Simulation summary

Crystal & Symmetry & Theory & V/N [Å³ per atom] \\
\hline
cubic Ac3GaO & Pm-3m & r²SCAN & 28.8 \\
monoclinic LiCa3YMg3SeS7 & Pm & r²SCAN & 23.2 \\